Simulation summary

[HSE06 on r²SCAN+rVV10 geometries] polar orthorhombic (Pca21) ZrO2, clamped to the polar phase's (101) plane at -1% biaxial strain, in its own lowest orientation (remark: not checked against measurements): energy relative to the polar Pca21 film = 0.0 meV per formula unit
[rev-vdW-DF2] 4H-SiC(0001) slab with one H adsorbed on every first-layer Si atom, band of the symmetric N-C stretch of CH3 bonded to N (mixed with the rock of CH3 bonded to N; 3 modes per cell) at the reacting site after the step Si-H* + Hf(NMe2)4 → Si-Hf(NMe2)3* + HNMe2, slab model with a cell area of 1.0 nm² (remark: the product may have lower forms): harmonic wavenumber (intensity-weighted mean) = 939 cm-1
[PW6B95-D3(BJ)//ωB97X-D3(BJ)] pre-reaction complex of the gas-phase oxidative addition RhCl3 + HBr → RhHBrCl3, spin-zero state (remark: not checked against measurements; a ground state's spin is unsure): enthalpy at 298 K relative to the separated reactants = -48.1 kJ/mol
[rev-vdW-DF2] the reaction Ir(hfac)(CO)2* + O* → Ir(CF3C(O)CC(CF3)O)(CO)2* + OH* on Ir(211) precovered with 5.5 O per nm², 1.82 nm² cell, hfac: hexafluoroacetylacetonate (remark: this method missed its lab check on clean surfaces' barriers; the layer rearranges into a higher form than its reference, and a lower one may exist; the search may have missed a lower arrangement of the layer; the clean surface's cell may differ in width): energy of the transition state less that on the clean surface, both relative to the gas = 2.23 eV
[rev-vdW-DF2] pristine Rh(111) slab, band of the Al-Cl stretch of Cl bonded to Al and Rh (one mode per cell) at the reacting site after the step AlCl3 → AlCl2* + Cl*, slab model with a cell area of 1.0 nm² (remark: the product may have lower forms): mean length of the stretching bonds = 2.257 Å
[r2SCAN] amorphous InGaZnO4 cooled from the melt at 270 K/ps, In atom (bonded to 5 O; 2.67 Å from the defect) at interstitial H (charge +1; as a hydroxyl; nearest metals Zn at 2.3 Å, Zn at 2.6 Å, In at 2.7 Å, Ga at 2.7 Å and Zn at 2.7 Å) (remark: such values missed their lab check, which had only other elements; a learned potential made the glass): quadrupole coupling C_Q of ¹¹⁵In = 348 MHz, field-gradient asymmetry η = 0.59
[rev-vdW-DF2] *MoI4 → *MoI3 + *I on C2H5*-precovered Mo(110), 3.6 C2H5* nm⁻², periodic surface cell of 1.12 square nanometres (remark: this method missed its lab check on clean surfaces' barriers; an adsorbed state may be short-lived; it may split as it lands; the barrier may be too high, as the path starts above the reactants' lowest state; the saddle has no imaginary mode on a rigid slab; the layer rearranges into a higher form than its reference, and a lower one may exist): activation barrier from the adsorbed reactant = 0.34 eV
[optB86b-vdW on r²SCAN geometries] zirconium disilicide (Cmcm), vacancy-assisted molybdenum migration, substitutional on the Zr site, bound to V_Zr, lattice parameters c < a < b (remark: not checked against measurements): solute-vacancy binding energy (positive if they attract) = 0.36 eV
[CCSD(T)//ωB97X-D3(BJ)] gas-phase dissociation Mo(PhEt) → Mo + PhEt, PhEt: ethylbenzene (remark: not checked against measurements; some of this molecule's thresholds have a large triples correction): bond dissociation energy at 0 K = 1.37 eV
[r²SCAN + T-matrix and Boltzmann transport] α-gallium(III) oxide, C_O, q = -1, 1 unpaired spin, defect density 1e20 cm⁻³, without phonon-carrier scattering (remark: this method missed its lab check on dopants that give free carriers; the defect's scattering is probably a little low; leaves out scattering by the defect's spin or reorientation; the change in the bonds probably reaches beyond the atoms calculated): mean phonon-defect scattering rate (1.5 THz) = 0.50 ns⁻¹, mean phonon-defect scattering rate (2 THz) = 1.8 ns⁻¹, mean phonon-defect scattering rate (3 THz) = 30 ns⁻¹, mean phonon-defect scattering rate (4 THz) = 61 ns⁻¹, mean phonon-defect scattering rate (6 THz) = 32 ns⁻¹, mean phonon-defect scattering rate (8 THz) = 77 ns⁻¹
[DD-r²SCAN + one-dimensional multiphonon theory with HSE06 coupling] α-aluminum oxide, Ga_Al-V_O pair, total spin moment of 1 μB in the -1 charge state and 0 μB in the -2 charge state (remark: depends on where the coupling is taken; such values missed their lab check badly, and real capture can be far faster): direct multiphonon capture cross-section at 300 K (electron capture at charge -1) = 1.7e-16 cm²
[PBEsol on HSE06 geometries] ferroelectric orthorhombic hafnia, La_Hf-H_i pair, charge -1, spin 1/2, about C1 symmetry, nucleus: Hf with 7 O at 2.02 to 2.26 Å, 4.28 Å from the atom with the most spin (remark: this charge is never the stable one; the electron may be partly the host's own; the isotropic part lacks core polarization): isotropic ¹⁷⁷Hf hyperfine coupling a = 22.1 MHz, axial ¹⁷⁷Hf hyperfine coupling b (A∥ = a + 2b) = 1.36 MHz
[RPBE] O-vacancy defect near the HfO2(100) (orthorhombic)/SiO2 (amorphous) interface, 1.9 Å into the amorphous SiO2 from interface 1, total charge 0, reaction: Si-Si + H2 → Si-H + H-Si (remark: one path at one site in one model; may include a change elsewhere in the stack; not checked against measurements): energy of the initial state relative to the neutral site alone and H2 in the gas = 0.50 eV, energy of the transition state relative to the neutral site alone and H2 in the gas = 3.00 eV
[PBEsol on HSE06 geometries] c-silicon, Ga_Si-Pt_Si pair, charge 0, spin 1/2, about Cs symmetry, nucleus: Si with 4 Si at 2.35 to 2.36 Å, 5.99 Å from the atom with the most spin, mean of 2 alike: net spin on the atom (in its Voronoi cell) = 0.019 electrons
[LDA] Mg-doped tetragonal (P42/nmc) HfO2 with Mg on 6.25% of cation sites and compensating vacancies on 3.12% of O sites, Hf30Mg2O62 SQS supercell, one configuration, matched to the polar phase's (111) plane at 0% biaxial strain, own lowest-energy orientation (remark: the same calculation in r2SCAN+rVV10 missed its lab check; the tetragonal cell is distorted, and is tetragonal only on average): energy relative to the polar Pca21 film = 6.1 meV per formula unit
[PBEsol on r²SCAN+rVV10 geometries] rutile TiO2 with 3 Ta for Ti and 1 Li for Ti in 16 formula units, lowest arrangement found, stress-free, space group Cm, the ideal rutile cell's axes a ≤ b (remark: this method missed its lab check; the rutile cell can't hold a distortion that may lower it): optical permittivity along a = 6.71, optical permittivity along b = 6.71, optical permittivity along c = 7.84
[rev-vdW-DF2//r²SCAN+rVV10] SiH3(NiPr2) adsorbed on fluorinated anatase TiO2(101), with 5.2 terminal F and 5.2 bridging F per nm², coverage 0.86 per nm², intact (remark: not checked against measurements; the gap nearly closes, so it's sensitive to the cell and method): adsorption energy (negative if bound) = -0.80 eV
[r²SCAN+rVV10] lone S adatom on the bare (010) face of NiSi (space group No. 62 in the Pnma setting, b shortest) (remark: probably depends on the cell's size; the thin slab distorts; the surface is metastable, as it has a lower form): distance to the nearest Si atom (at the easiest hop's saddle) = 2.18 Å, height above the clean surface's outermost atom (at the easiest hop's saddle) = 1.44 Å, Bader charge (at the easiest hop's saddle) = -0.98 e, magnitude of its Hirshfeld spin moment (at the easiest hop's saddle) = 0.00 μB
[RPBE on rescaled r²SCAN geometries] Al3Ir (P63/mmc), free-standing 0.98 nm diameter [0001] nanowire, 38 atoms per repeat, as Al28Ir10, 300 K, current along the wire (remark: not checked against measurements; partly reconstructed from the ideal cut; run without spin, though it may be magnetic): ballistic conductance (Fermi level shifted by -0.2 eV) = 4.51 G₀, ballistic conductance (Fermi level shifted by -0.1 eV) = 4.51 G₀, ballistic conductance (Fermi level shifted by +0.1 eV) = 4.35 G₀, ballistic conductance (Fermi level shifted by +0.2 eV) = 4.74 G₀
[HSE06] Al2SiO5 on GaN(0001), N atom (bonded to 3 Ga at 1.90 to 1.92 Å and 1 Al at 2.06 Å; 3.3 Å from the defect's centre; 1.0 Å into the GaN from the interface at the N face (000-1) of GaN) at an N dangling bond (backed by three Ga) with S in place of the N (charge 0; 0.6 Å into the GaN from the interface at the N face (000-1) of GaN) in a stack (remark: one small model of the interface): intrinsic-atomic-orbital (IAO) charge of N (ground state) = -0.89 e
[r2SCAN] bixbyite In2O3 (Ia-3), Ti on In's site next to a vacancy of In, on the In site with 6 O neighbours at a mean 2.18 Å and the In site with 6 O neighbours at a mean 2.19 Å, net spin 1 μB at charge -1 and 0 μB at charge -2, in a metastable form at charge -1 (remark: one charge is never the lowest (negative U); the host also self-traps holes; from an extrapolated curve; such barriers missed their lab check, and real ones can be far lower): classical capture barrier from the configuration-coordinate curves (hole capture at charge -2) = 0.16 eV
[RPBE//rev-vdW-DF2] the reaction NiCl2* + H* → NiCl* + HCl* on Al/Ni-terminated NiAl(110) precovered with 12.8 H per nm², 0.94 nm² cell (remark: this method puts whole depositions too far uphill; the layer rearranges into a higher form than its reference, and a lower one may exist): reaction energy (each species adsorbed separately) = 0.45 eV
[HSE06] interstitial O in amorphous In-Zn oxide (In:Zn = 5:1), at a site where it rests at charge 0 as a peroxide ion, with O bonded to Zn at 2.02 Å, Zn at 2.04 Å, In at 2.26 Å, and O bonded to In at 2.14 Å, In at 2.15 Å (remark: a learned potential made the glass; not checked against measurements, and a related check on crystals missed; a single hole may be bound too weakly; one site in one model; includes a lasting rearrangement of the glass): effective correlation energy U = 0.46 eV
[RPBE] Ru replacing Si at the (103)[010] STGB in C11b MoSi2, Γ = 1/0.99 atoms/nm² (remark: not checked against measurements): Rice-Wang change in the work of separation per solute atom (negative if embrittling) (solute at its most stable site on either fracture surface) = -0.27 eV